{"formula": "Ca3Ir4Ge13", "sg": "Pm-3n", "case": "(100) surface", "xc": "r2SCAN", "specific surface energy [J/m2]": 0.9}